DFT (r2SCAN) predicts that Al$_{3}$O$_{3}$N (R-3m, no. 166) has a magnetization M of 0.00 μB per atom.

hybrid DFT (HSE06) predicts that Cs2Ti4O9 (C2/m) has a magnetization M of 0.00 μB per atom.

r2SCAN+rVV10 gives ordered ZnTe$_{0.2}$Se$_{0.8}$ (R3m, no. 160) a magnetization M of 0.00 μB per atom.

r2SCAN+rVV10 gives Tl$_{3}$Bi (P6$_{3}$/mmc, no. 194) a magnetization M of 0.00 μB per atom.

DFT (r2SCAN) predicts that CsCrV$_{2}$O$_{7}$ (P2/c, no. 13) (remark: the magnetic order is undecided) has a magnetization M of 0.27 μB per atom.

DFT (r2SCAN) gives beta-B2O3 (Cmc21) a magnetization M of 0.00 μB per atom.

DFT (r2SCAN) predicts that HfTiAs (Pnma, no. 62) (remark: the magnetic order is undecided) has a magnetization M of 0.00 μB per atom.

DFT (r2SCAN) gives Gd$_{2}$CdSe$_{4}$ (Fd-3m, no. 227) a magnetization M of 0.00 μB per atom.

DFT (r2SCAN) gives Bi$_{2}$Cu$_{4}$O$_{5}$ (Pnna, no. 52) a magnetization M of 0.00 μB per atom.

DFT (r2SCAN) gives ZrTi$_{2}$Al (Amm2, no. 38) a magnetization M of 0.00 μB per atom.

r2SCANh predicts that V$_{3}$MoO$_{6}$ (R3, no. 146) has a magnetization M of 0.00 μB per atom.

DFT (r2SCAN) predicts that TiAlSi (Cmcm) has a magnetization M of 0.00 μB per atom.

DFT (r2SCAN) gives HfNbInC (P6$_{3}$mc, no. 186) a magnetization M of 0.00 μB per atom.

DFT (r2SCAN) gives NaCo₂S₄ (Pm) a magnetization M of 0.00 μB per atom.

DFT (r2SCAN) gives Mn$_{6}$CoRu (Cmmm, no. 65) a magnetization M of 1.11 μB per atom.

DFT (PBEsol) gives PbZrO4 (I41/a) a magnetization M of 0.00 μB per atom.

DFT (r2SCAN) predicts that BaAgSeF (P4/nmm, no. 129) has a magnetization M of 0.00 μB per atom.

DFT (r2SCAN) gives HfTi3As2 (I4mm) a magnetization M of 0.00 μB per atom.

DFT (r2SCAN) gives CaLaCrTiO$_{6}$ (Pc, no. 7) a magnetization M of 0.00 μB per atom.

DFT (r2SCAN) gives Fe$_{2}$VSi (Fm-3m, no. 225) a magnetization M of 0.00 μB per atom.

r2SCAN+U predicts that SrGa3Cr9O19 (P63/mmc) has a magnetization M of 0.00 μB per atom.

DFT (r2SCAN) gives Ti$_{5}$Si$_{3}$C (P6$_{3}$/mcm, no. 193) a magnetization M of 0.00 μB per atom.

DFT (r2SCAN) gives InGa2AlO6 (C2/c) a magnetization M of 0.00 μB per atom.

DFT (r2SCAN) gives Zr8N5 (P-4m2) a magnetization M of 0.00 μB per atom.